{"formula": "ordered Ta0.5Nb0.5N", "sg": "P-6, No. 174", "xc": "LAK", "DOS within ~0.4 eV of EF [states/eV per atom]": 0.093}
{"formula": "TaVN2", "sg": "P-6, No. 174", "case": "+1.5% [0001] uniaxial strain", "xc": "rev-vdW-DF2", "remark": "doubtful", "DOS within ~0.4 eV of EF [states/eV per atom]": 0.254}
{"formula": "ordered Hf0.5Ti0.5Si", "sg": "Pmc21, No. 26", "case": "+4.5% (001) biaxial strain, out-of-plane dimension fixed", "xc": "vdW-DF", "DOS within ~0.4 eV of EF [states/eV per atom]": 0.387}
{"formula": "Pt6CoNiSi8", "sg": "Cm", "xc": "LAK", "DOS within ~0.4 eV of EF [states/eV per atom]": 0.233}
{"formula": "LiMnVF6", "sg": "P42nm", "case": "-1.5% biaxial strain in the (110) plane", "xc": "r2SCAN meta-GGA", "DOS within ~0.4 eV of EF [states/eV per atom]": 0.376, "spin polarisation near the Fermi level [%]": 100, "largest atomic spin magnetic moment [μB]": 4.567, "elastic strain energy [meV/atom]": 3.500, "⟨σ∥⟩ (tension positive) [GPa]": -2.944}
{"formula": "ZrHf2TaSi8", "sg": "C222, No. 21", "xc": "r2SCAN meta-GGA", "DOS within ~0.4 eV of EF [states/eV per atom]": 0.243}
{"formula": "LiVS2", "sg": "C2/m", "xc": "DFT (PBEsol)", "DOS within ~0.4 eV of EF [states/eV per atom]": 0.611, "largest atomic spin magnetic moment [μB]": 1.225}
{"formula": "MgMn", "sg": "Pm-3m, No. 221", "xc": "DFT-LDA", "DOS within ~0.4 eV of EF [states/eV per atom]": 1.325, "largest atomic spin magnetic moment [μB]": 3.181}